formula, system, theory, remark, result
GaSb (F-43m) with N on 3.12% of the Sb sites (5.5×10²⁰ cm⁻³), "periodic array of neutral dopants, at the undoped r2SCAN+rVV10 lattice, no spin-orbit coupling", LAK on r²SCAN geometries, not checked against measurements; the doped cell is a semimetal, "theoretical average in-gap impurity band energy relative to the VBM 0.68 eV; theoretical onset of the in-gap impurity band (VBM set to zero) 0.00 eV; theoretical high-energy edge of the impurity band in the forbidden gap, measured from the top of the valence band 0.92 eV; electron occupancy of the impurity band in the bandgap 1 %; dopant (N) contribution to the in-gap defect band 7 %; contribution from the neighbours of N to the impurity band in the band gap 21 %"
SiGe (space group F-43m) doped with 7.3×10²⁰ cm⁻³ S occupying 3.12% of the Si sublattice, "ordered alloy, periodic array of neutral dopants, at the undoped r2SCAN lattice, site symmetry -43m, no spin-orbit coupling", TASK on r²SCAN geometries, "not checked against measurements; another form is close in energy, and other methods may prefer it; its carriers are neither clearly free nor bound", "theoretical average in-gap impurity band energy relative to the VBM 0.95 eV; theoretical onset of the in-gap impurity band (VBM set to zero) 0.48 eV; theoretical high-energy edge of the impurity band in the forbidden gap, measured from the top of the valence band 1.12 eV; electron occupancy of the impurity band in the bandgap 96 %; dopant (S) contribution to the in-gap defect band 13 %; contribution from the neighbours of S to the impurity band in the band gap 44 %"
2H-MoS₂ (P63/mmc) substitutionally doped with osmium to 7.7×10²⁰ cm⁻³ (4.17% of the molybdenum sites), "bulk layered crystal, periodic array of neutral dopants, at the undoped r2SCAN+rVV10 lattice, site symmetry mm2, no spin-orbit coupling", HSE06 on r²SCAN+rVV10 geometries, not checked against measurements; the valence band edge is ill-defined, "theoretical average in-gap impurity band energy relative to the VBM 0.25 eV; theoretical onset of the in-gap impurity band (VBM set to zero) 0.13 eV; theoretical high-energy edge of the impurity band in the forbidden gap, measured from the top of the valence band 0.31 eV; electron occupancy of the impurity band in the bandgap 100 %; dopant (Os) contribution to the in-gap defect band 22 %; contribution from the neighbours of Os to the impurity band in the band gap 12 %"
2H-WS₂ (P63/mmc) substitutionally doped with osmium to 7.7×10²⁰ cm⁻³ (4.17% of the tungsten sites), "bulk layered crystal, periodic array of neutral dopants, at the undoped r2SCAN+rVV10 lattice, site symmetry mm2, no spin-orbit coupling", r²SCAN on r²SCAN+rVV10 geometries, not checked against measurements; the valence band edge is ill-defined, "theoretical average in-gap impurity band energy relative to the VBM 0.35 eV; theoretical onset of the in-gap impurity band (VBM set to zero) 0.22 eV; theoretical high-energy edge of the impurity band in the forbidden gap, measured from the top of the valence band 0.43 eV; electron occupancy of the impurity band in the bandgap 100 %; dopant (Os) contribution to the in-gap defect band 25 %; contribution from the neighbours of Os to the impurity band in the band gap 12 %"
GaP (F-43m) with O on 1.56% of the P sites (3.9×10²⁰ cm⁻³), "periodic array of neutral dopants, at the undoped r2SCAN lattice, no spin-orbit coupling", DFT (r2SCAN), not checked against measurements, "theoretical average in-gap impurity band energy relative to the VBM 1.23 eV; theoretical onset of the in-gap impurity band (VBM set to zero) 0.79 eV; theoretical high-energy edge of the impurity band in the forbidden gap, measured from the top of the valence band 1.36 eV; electron occupancy of the impurity band in the bandgap 50 %; dopant (O) contribution to the in-gap defect band 8 %; contribution from the neighbours of O to the impurity band in the band gap 36 %"
3C polytype of SiC (F-43m) with magnesium substituting for 6.25% of the carbon at a dopant density of 3.0×10²¹ cm⁻³, "periodic array of neutral dopants, at the undoped r2SCAN lattice, site symmetry 3m, no spin-orbit coupling", DFT (r2SCAN), "not checked against measurements; another form is close in energy, and other methods may prefer it", "theoretical average in-gap impurity band energy relative to the VBM 1.52 eV; theoretical onset of the in-gap impurity band (VBM set to zero) 1.23 eV; theoretical high-energy edge of the impurity band in the forbidden gap, measured from the top of the valence band 1.85 eV; electron occupancy of the impurity band in the bandgap 100 %; dopant (Mg) contribution to the in-gap defect band 4 %; contribution from the neighbours of Mg to the impurity band in the band gap 40 %"